Task: estimate the r2SCAN result for Co4Ir2MoNb (Amm2).
Answer: incompressibility 253 GPa

Task: estimate the PBEsol result for VC (P-6m2).
Answer: magnetization M 0.28 μ_B/atom

Task: estimate the HSE06 result for CdLaCsCl6 (P312).
Answer: computed smallest direct gap 5.560 eV

Task: estimate the rVV10 result for C5H10N2Te2 (C2/c) (at 6 GPa).
Answer: conduction-band effective mass 1.03 m₀

Task: estimate the PET-OMat-S (machine-learned potential) result for AuTi5 (P4/mmm).
Answer: elastic tensor component C44 67.99 GPa, Poisson's ratio (Hill) 0.303, aggregate compressional wave velocity VP 4.891 km s⁻¹, speed of sound (shear waves, polycrystal) 2.598 km s⁻¹ and elastic-constant Debye temperature TD 334.7 K

Q: What does r2SCAN give for CoRh (R-3m)?
A: The magnetization M is 1.38 μ_B/atom.

Q: What does vdW-DF-cx give for HgZn5S4Te2 (R3)?
A: The computed smallest direct gap is 0.783 eV.

Task: estimate the PET-MAD-S 1.6+D3(BJ) (machine-learned potential) result for C7Cl5N (Pc).
Answer: incompressibility 9 GPa